| Formula | System | Theory | Remark | Result |
|---|---|---|---|---|
| H-terminated Si(001)-(2×1) except at the reaction site | reaction Ge2H5* → GeH* + GeH4(g) (elimination from an adsorbed fragment; the group's GeH3 leaves with one of its own H atoms) at the two atoms of one dimer (Ge-Ge2H5 and Ge-H), 2.36 nm² slab cell | r2SCAN+rVV10 | not checked against measurements | net reaction energy to the desorbed, separated products 1.63 eV; reaction energy ΔE before by-product desorption, products adsorbed 1.42 eV; desorption energy E_des (gaseous product) 0.22 eV |
| extra Zn atom in borosilicate glass with four B to 15 Si | E_F at midgap | PBEsol on r2SCAN geometries | not checked against measurements; the glass is a bond-switching model; no lower charge was tried | most stable charge state 0.00 e |